Calculated properties

compound, symmetry, system, functional, remark, result
HfNiSi2, P21/m, -, mBEEF, -, calculated band-gap energy 0.0 eV
Bi1 Fe2 O6 Sn1, R3, "Co_Fe (3-fold site), 1-in-8 replacement", r2SCAN, not the ground state, electronic DOS in a window of about ±0.4 eV centered on the Fermi energy 0.325 states/eV per atom; spin polarisation of the electronic states near the Fermi level -99.98 %; net spin magnetic moment per cell 35 Bohr magnetons; highest spin moment of any atom 3.892 Bohr magnetons
Ag3 S6 Sc1 Y2, P31m, -, r2SCAN, -, cell volume per atom 23 Å^3/atom
Cd2 Se3 Zn1, Imm2, "As_Se (next to 2 Cd and 2 Zn), 1-in-15 replacement", BEEF-vdW, doubtful: it includes the strain energy of another functional's geometry, ΔE_sub 2.0 eV
Au2 Pd3 Pt1, P4/mmm, -, PBEsol, -, calculated band-gap energy 0.0 eV
Ga1 Hf1 Sc2, P4/mmm, "(110) surface, 9.0 Å slab", PBEsol, -, surface energy per unit area 1.4 J/m²
Ge2 Sb1 Sc4, I4̄2d, "Bi_Sb, 1-in-4 replacement", r²SCAN+SOC, -, electronic DOS in a window of about ±0.4 eV centered on the Fermi energy 0.737 states/eV per atom
Ba1 N1 O1 Y1, Pca2₁, "(100) surface, 10.7 Å slab", HISS, -, VBM depth below vacuum 3.3 eV
Au3 Hf2, P4/nmm, "(101) surface, 10.2 Å slab", MACE-MPA-0 (machine-learned potential), -, surface energy per unit area 1.6 J/m²
O1 S1 Zn2, I4̄2d, "(110) surface, 3.5 Å slab", r2SCAN, -, VBM depth below vacuum 6.4 eV
Au4 Co1 Cu1 Sn8, P1̄, -, SOGGA, -, electronic DOS in a window of about ±0.4 eV centered on the Fermi energy 0.429 states/eV per atom
Gd1 Pt1 Si1, I4₁md, "(110) surface, 5.8 Å slab", PBEsol, -, surface energy per unit area 1.5 J/m²
Fe2 N1 Ni1 Zn1, P4/mmm, "neutral V_Ni, cell size N_atoms = 30", PBEsol, -, electronic DOS in a window of about ±0.4 eV centered on the Fermi energy 0.854 states/eV per atom; spin polarisation of the electronic states near the Fermi level -27.44 %; net spin magnetic moment per cell 21.03 Bohr magnetons; highest spin moment of any atom 1.718 Bohr magnetons
Mn2PtNi3, P2/m, -, PBEsol, doubtful: it relaxed to a cell whose proportions differ from the given one's by over 8%, electronic DOS in a window of about ±0.4 eV centered on the Fermi energy 1.004 states/eV per atom; spin polarisation of the electronic states near the Fermi level 32.72 %; highest spin moment of any atom 3.270 Bohr magnetons
Ti2MnIr2NiAl2, P-4m2, "Pt substituting for Ni, 1 in 4", r2SCAN, -, electronic DOS in a window of about ±0.4 eV centered on the Fermi energy 0.362 states/eV per atom
ordered MgIn₀.₈Al₀.₂, P4/mmm, "(110) surface, 6.8 Å slab", HSE06, -, calculated band-gap energy 0.0 eV
Ca2Sc3Se6, C2/m, -, PET-MAD-S 1.6 (machine-learned potential), -, bulk modulus B0 51 GPa
ilmenite-type ZnSiO3, R-3, "(11-20) surface, 7.1 Å film", HISS, -, E_vac − E_CBM 3.1 eV
Cl1 S1 Sc1, Pmmn, "Sn_Sc, 1-in-8 replacement", vdW-DF-cx, doubtful: it includes the strain energy of another functional's geometry, ΔE_sub 5.0 eV
La3NiAl5, P-62m, "Sn substituting for Al (6-fold site), 10% Sn", r2SCAN, -, cell parameter a 7.282 Å; c 4.527 Å; mean distance between the dopant and its 6 nearest neighbours 2.948 Å; ΔV/V (per-atom volumes) 1.474 %
Ag1 Cl6 Fr2 In1, Fm3̄m, "Br_Cl, 1-in-24 replacement", r2SCAN, -, ΔE_sub 0.4 eV
1T-palladium diselenide, -, "(112̄0) surface, 3.8 Å slab", r2SCAN, -, electronic DOS in a window of about ±0.2 eV centered on the Fermi energy 0.440 states/eV per atom
Ir1 Ta3, Pm3̄n, "Pt_Ir, 1-in-8 replacement", OFR2, -, electronic DOS in a window of about ±0.4 eV centered on the Fermi energy 0.606 states/eV per atom
hexagonal Sb₂Te, P3̄m1, "I_Te (6-fold site), 1-in-12 replacement", OFR2, doubtful: it includes the strain energy of another functional's geometry, ΔE_sub 0.2 eV